Task: estimate the r2SCAN result for GePd2Y (Pnma).
Answer: volume 18.2 Å³ per atom

Task: estimate the r2SCAN result for ordered Sc3Ga0.5Al0.5 (P4/mmm).
Answer: bulk modulus 66 GPa

Task: estimate the r2SCAN+U result for Mo2O23P4Si4 (P-1).
Answer: elastic constant (C44) 40.4 GPa, elastic constant (C55) 46.5 GPa, elastic constant (C66) 16.3 GPa, elastic constant (C14) -12.8 GPa, elastic constant (C15) -0.5 GPa and elastic constant (C16) -11.6 GPa

Task: estimate the r2SCAN result for CoIrPt6 (I4/mmm).
Answer: shear modulus 100 GPa, Young's modulus 268 GPa, Poisson ratio 0.33, density 20.1 g/cm³, hydrostatic bulk modulus 270 GPa and universal anisotropy index 0.26